Computed values

r²SCAN+U run on AlV2O2(BO3) (Pbam) finished: largest atomic moment = 2.15 μB, magnetisation = 0.00 T, lead of parallel spins over the best other order = -228 meV per magnetic atom
r²SCAN run on (001)-oriented ZrGeTe surface (P4/nmm) finished: surface energy = 0.07 J/m²